According to rev-vdW-DF2, InGaTe5 (space group Cmc21, #36) has an energy of mixing from Ga2Te5 and In2Te5 in the Cmc21 structure of 2.988 meV/atom.